DFT results

Q: What does r2SCAN give for TlCuZn₂As₂S₆ (space group I4̄2m)?
A: The magnetic moment is 0.0 Bohr magnetons per atom.

Q: What does r2SCAN give for Tb2Fe3Al (space group P63/mmc)?
A: The mean atomic volume is 17 Å^3/atom.

Task: estimate the r2SCAN+U result for BaMn₂O₃ (space group Immm).
Answer: volumetric mass density 5.75 g/cm^3 and decomposition energy ΔEd (compound minus competing phases) -16 meV atom⁻¹

Task: estimate the r2SCAN result for LiY₂S₃ (space group C2/m).
Answer: ΔEf -2.2 eV/atom